Computed values

hybrid DFT (HSE06) run on seifertite (SiO2) (Pbcn) finished: computed band gap = 7.68 eV [experiment: SiO2 (amorphous, fused silica): band gap = 9.0 eV (298 K)]
hybrid DFT (HSE06) run on SnO2 (P21/c), on the lattice of ZrO2 finished: computed band gap = 2.29 eV [experiment: SnO2 (P42/mnm): band gap = 3.6 eV (n-type)]